| Compound | Space group | Case | Theory | E_surf [J m⁻²] |
|---|---|---|---|---|
| Sc4IrCu2Al | No. 166 | (01-12) slab, top layer Cu, then Sc | r²SCAN | 1.39 |
| Co8Pt3 | No. 12 | (113) slab, top layer Co8Pt3, then Co8Pt3 | r²SCAN | 1.93 |
| cinnabar HgTe | - | (10-12) slab, top layer Te, then Hg3Te | r2SCAN+rVV10 | 0.32 |
| CsSCN | No. 62 | (100) slab, top layer S, then C (out of CsC), N, Cs (out of CsC) and S | r2SCAN+rVV10 | 0.36 |
| CaTa4O11 | P6322 | (10-10) surface, ending in 2 O over 2 O and 2 Ta | r²SCAN | 1.41 |
| Fe3PtN | Pm-3m | (111) surface, ending in half a plane of N over Fe3Pt | r²SCAN | 1.99 |
| CoPd2Pt | P4mm | (100) surface, ending in half a plane of PdPt over CoPd | r²SCAN | 1.88 |
| KNaNdNbO5 | P4/nmm | (100) surface, ending in 2 O over KNaNdNbO | r²SCAN | 0.91 |
| PrY3S6 | No. 11 | (001) slab, top layer S, then YS | r²SCAN | 0.96 |
| BaZnSi | No. 194 | (0001) slab, top layer half a plane of Ba, then ZnSi | r²SCAN | 0.84 |
| CaIrO4 | No. 4 | (100) slab, top layer O, then O and CaIr | r²SCAN | 1.20 |
| ZrAuIn | No. 216 | (100) slab, top layer half a plane of Au, then ZrIn | r²SCAN | 1.74 |
| ScTi5N4 | No. 12 | (001) slab, top layer half a plane of Ti, then Ti and N | r²SCAN | 2.54 |
| CrRh2Se4 | No. 12 | (001) slab, top layer half a plane of Se, then half a plane of Cr, half a plane of Se and Rh | r²SCAN | 0.73 |
| In4Te3 | No. 58 | (100) slab, top layer In, then InTe3 | r2SCAN+rVV10 | 0.47 |
| Sr2Ru2Ge2N | No. 12 | (20-1) slab, top layer Ge, then Ru | r²SCAN | 1.14 |